{"compound": "α-cristobalite SiO₂(101) with 4.9 Q3 silanols (single Si-OH) per nm²", "system": "reaction O-Hf(OMe)3* + H → O-Hf(OMe)2* + MeOH (ligand's removal by a hydrogen atom; following O-H* + Hf(OMe)4 → O-Hf(OMe)3* + MeOH; the grafted Hf is bonded to one O and one OH of the surface), surface supercell of 1.63 nm²", "method": "HSE06-D3(BJ)//r2SCAN+rVV10", "remark": "not checked against measurements", "ΔE‡ (from the adsorbed state) [eV]": 0.38, "energy of the transition state above the separated reactants [eV]": 0.41, "E_b,rev referenced to the adsorbed products [eV]": 0.35, "overall reaction barrier, maximum energy rise from any state to a subsequent state, including product desorption [eV]": 0.74}